Computed values

- PtCl2(CO)2 + GeH2 → Pt(GeH2Cl)Cl(CO)2 (insertion, gas phase): ωB97X-D3(BJ) first reactant's reacting Pt–Cl bond length 2.28 angstrom, MBO of the reacting Pt–Cl bond in reactant 1 0.81, Hirshfeld partial charge on the Pt atom of the first reactant 0.33 e